Simulation summary

At the HSE06+SOC level, electron carriers in Sc4Zr3O12 (scandium zirconate) in No. 1 shows an absolute Seebeck coefficient S(T = 300 K) at doping level N = 1e+18 cm⁻³ of -649 μV/K, an absolute Seebeck coefficient S(T = 300 K) at doping level N = 1e+19 cm⁻³ of -451 μV/K, an absolute Seebeck coefficient S(T = 300 K) at doping level N = 1e+20 cm⁻³ of -255 μV/K and an absolute Seebeck coefficient S(T = 300 K) at doping level N = 1e+21 cm⁻³ of -87 μV/K. According to r²SCAN+rVV10 and PBEsol, Tl9GdTe6 in No. 87 has a static εr of 57.2. According to r²SCAN, NaSr3SbO6 in R-3c has a mean on-site force constant Φii of Na of 79 N/m, a mean on-site force constant Φii of Sr of 122 N/m, a mean on-site force constant Φii of Sb of 591 N/m and a mean on-site force constant Φii of O of 163 N/m. According to r²SCAN, HfRuIrAl in No. 216 (at T = 600 K) has a force from third-order IFCs as % of that from second-order IFCs at classical thermal displacements of 14, a percentage contribution of four-phonon processes to the scattering of heat-carrying phonons of 7 and a wave-like tunneling share of κL in percent of 1.